First-principles data

diamond cubic Si, Li–Pt defect pair (Li$_{\mathrm{i}}$–Pt$_{\mathrm{Si}}$), charge 0, spin 1/2, about C1 symmetry, nucleus: Si with 4 Si at 2.34 to 2.36 Å, 3.81 Å from the atom with the most spin by HSE (remark: the ground state is unsure; the isotropic part lacks core polarization) => isotropic ²⁹Si hyperfine coupling a -27.4 MHz, axial ²⁹Si hyperfine coupling b (A∥ = a + 2b) -4.08 MHz
interstitially incorporated Re in amorphous Zr$_{41}$Si$_{11}$N$_{48}$, relaxed from the largest voids, mean over sites by r²SCAN (remark: a learned potential made the glass) => Bader charge of Re (at rest) -0.24 e, Bader volume of Re (at rest) 20.1 Å³, magnetic moment of Re (at rest) 0 μB, distance from Re to its nearest atom (at rest) 2.10 Å
reaction Mo((CH3)3CN)2(N(CH3)2)2* → Mo((CH3)3CN)(N(CH3)2)2* + (CH3)3CN* on Si-terminated tetragonal MoSi2(112) precovered with 3.6 I per nm², 1.65 nm² cell by rev-vdW-DF2 (remark: this method missed its lab check on clean surfaces' barriers; the surface itself rearranges; the clean surface was searched harder than the layer; it binds differently on the clean surface; the clean surface's value is doubtful) => energy of the transition state less that on the clean surface, both relative to the gas 1.01 eV
slab of Al$_{0.25}$Ga$_{0.75}$N with Si$_3$N$_4$-covered polar faces, N atom (bonded to 2 Al at 1.76 to 1.83 Å and 1 Ga at 1.89 Å; 2.8 Å from the defect's centre; 1.2 Å into the Al0.25Ga0.75N from the interface at the N face (000-1) of Al0.25Ga0.75N) at an N vacancy (charge +3; 3.3 Å into the Al0.25Ga0.75N from the interface at the N face (000-1) of Al0.25Ga0.75N) in a stack by PBEsol ΔSCF on HSE06 geometries (remark: atoms' shifts narrowly missed their lab check; one small model of the interface; not converged with the cell's size) => core-level N 1s binding-energy shift (relative to the mean line inside the Al0.25Ga0.75N without the defect) -0.20 eV, initial-state part of the N 1s shift (relative to the mean line inside the Al0.25Ga0.75N without the defect) -0.10 eV
SiO2 on diamond(111), mean line of the regular Si atoms inside the amorphous SiO2 in a stack by PBEsol on HSE06 geometries (remark: one small model of the interface; the frozen core made Si's shifts 12% too large in test molecules) => standard deviation over atoms of the initial-state Si 2p shift 0.12 eV
C-type Y$_2$O$_3$, Ge substituting for Y (Ge$_{\mathrm{Y}}$), charge 0, spin 1/2, on the Y site with 6 O at a mean 2.28 Å, about C3 symmetry, nucleus: Y with 6 O at 2.26 to 2.31 Å, 5.17 Å from the atom with the most spin, mean of 3 alike by PBEsol on HSE06 geometries (remark: this charge is never the stable one; the isotropic part lacks core polarization) => isotropic ⁸⁹Y hyperfine coupling a -1.03 MHz, axial ⁸⁹Y hyperfine coupling b (A∥ = a + 2b) -0.03 MHz
a Si dangling bond (backed by two C and one N) near the interface of nitrided SiO2 on 4H-SiC(11-20), 0.6 Å into the 4H-SiC from interface 1, total charge 0, reaction: Si• + H2O → Si-OH + H by LC-ωPBE + transition-state theory with a kT/h prefactor (remark: one path at one site in one model; the bonds that change differ from those named; the reactants have a lower arrangement; not checked against measurements) => log10 of the zero-point-corrected forward rate per second (at 125 °C) 2.8, log10 of the zero-point-corrected forward rate per second (at 400 °C) 7.1
baddeleyite-type HfO$_2$, Rh interstitial (Rh$_{\mathrm{i}}$), charge 0, spin 1/2, about C1 symmetry, nucleus: Hf with 7 O at 2.04 to 2.24 Å, 4.05 Å from the atom with the most spin by HSE (remark: this charge is never the stable one) => net spin on the atom (in its Voronoi cell) 0.006 electrons, net d spin on the atom (in its PAW sphere) 0.006 electrons
XeF2 adsorbed on Ge(100)-(2×1), with one OH and one H on each dimer, and every OH on the same side of the row, coverage 0.78 per nm², reacted: split into Xe (unbound) and 2 × F (on Ge), 2 Xe-F bonds opened by rev-vdW-DF2//r²SCAN+rVV10 (remark: not checked against measurements; other products may be lower) => reactive adsorption energy from the gas (negative if exothermic) -5.03 eV
a free-standing (211) film of 5 cation layers cut from antipolar orthorhombic (Pbca) Hf0.5Zr0.5O2, indexed on a 10.0 × 5.2 × 5.1 Å cell, Hf and Zr in alternate planes, with 4 H2O taken up on each face per 90 Å² cell by r²SCAN+rVV10 (remark: not checked against measurements) => surface stress perpendicular to the cell's 7.29 Å edge (positive if tensile) 2.98 N/m, magnitude of the shear surface stress along the cell's 7.29 Å edge 0.36 N/m
gallium zinc oxide (amorphous, 2 Ga per 1 Zn), O atom (bonded to 1 Ga and 3 Zn; 2.68 Å from the defect) at an O vacancy holding two H (charge 0; as two H on metals; the missing O was bonded to 2 Ga and 2 Zn; nearest metals Zn at 1.7 Å, Ga at 2.0 Å, Ga at 2.2 Å, Zn at 2.4 Å and Zn at 3.5 Å) by r²SCAN (remark: not checked against measurements; a learned potential made the glass; with the core hole its sign may differ) => initial-state O 1s binding-energy shift (relative to its element's mean in the defect-free film) 0.11 eV, initial-state O 1s binding-energy shift (relative to the same atom without the defect) 0.13 eV
gas-phase dissociative ionization e⁻ + Zr(NMe2)3(SMe) → Zr(NMe2)3 + SMe⁺ (rearranged) + 2 e⁻ by ωB97M-V//ωB97X-D3(BJ) (remark: not checked against measurements) => thermochemical threshold energy at 0 K 11.71 eV
Al3 Ga1 P4 [P$\bar{4}$3m], Ge substituting for Ga (Ge$_{\mathrm{Ga}}$), an ordered alloy, with the pure elements as reservoirs by HSE (remark: not checked against measurements) => formation energy with Fermi level in mid gap 1.00 eV, most stable charge with Fermi level in mid gap 1 e, formation energy with Fermi level at valence band top (charge +1) -0.15 eV, formation energy with Fermi level at valence band top (charge 0) 1.98 eV
α-Al$_2$O$_3$, Os substituting for Al (Os$_{\mathrm{Al}}$), charge +2, spin 3/2, about C3 symmetry, nucleus: Os with 6 O at 1.91 to 1.96 Å, part of the defect and with the most spin by PBEsol on HSE06 geometries (remark: transition-metal guests' couplings missed their lab check; the orbital term is left out, and may be large; the isotropic part lacks core polarization) => axial ¹⁸⁹Os hyperfine coupling b (A∥ = a + 2b) 0.95 MHz
Ru(0001)-(1×1)-H with H in all fcc hollows, N atom (in C12H33HfN4, which has no bond to the surface; bonded to 2 C and Hf; one of 3 alike) of reacted Hf(NEtMe)4 (turned into C12H33HfN4 (with H from the slab, with no bond to the surface)), coverage 0.63 per nm² by r²SCAN ΔSCF on r²SCAN+rVV10 geometries (remark: not checked against measurements; other products may be lower; the hole is probably overscreened in this small cell) => core-level N 1s binding-energy shift (relative to N bonded to 2 C and Hf in gaseous Hf(NEtMe)4, after adding the adsorbate-free surface's work function) 1.16 eV, final-state (screening) part of the N 1s shift (relative to N bonded to 2 C and Hf in gaseous Hf(NEtMe)4, after adding the adsorbate-free surface's work function) -1.07 eV
[CuBr$_2$]⁻(aq), linear, singlet by ωB97M-V/SMD//B3LYP-D4 with no outer waters => Wiberg bond order from Cu to Br 0.35